First-principles data

* supported Sn_3 cluster on 1L SnS2 (1T polytype), lowest heaped or upright form: r2SCAN+rVV10 shortest Sn-Sn bond length in the cluster 2.75 Å, nearest-neighbor distance to a surface S atom 2.66 Å, cluster charge by Bader (QTAIM) partitioning 0.91 e, cluster net spin magnetic moment from Hirshfeld analysis 0.0 μB, E_adh, frozen free-cluster reference (positive = bound) 1.52 eV
* a 5-atom Sn cluster on bare Ge(100), with buckled dimers (p(2×2)), lowest heaped or upright form: r2SCAN+rVV10 shortest Sn-Sn bond length in the cluster 2.87 Å, nearest-neighbor distance to a surface Ge atom 2.68 Å, cluster charge by Bader (QTAIM) partitioning 0.74 e, cluster net spin magnetic moment from Hirshfeld analysis 0.0 μB, E_adh, frozen free-cluster reference (positive = bound) 6.38 eV
* Sn_4 supported on β-Si3N4 (10-10) with 4.5 NH2 per nm² and 4.5 NH per nm², lowest flat-lying form: r2SCAN+rVV10 (remark: the flat form isn't level) shortest Sn-Sn bond length in the cluster 2.76 Å, nearest-neighbor distance to a surface N atom 2.36 Å, cluster charge by Bader (QTAIM) partitioning -0.01 e, cluster net spin magnetic moment from Hirshfeld analysis 0.0 μB, E_adh, frozen free-cluster reference (positive = bound) 1.44 eV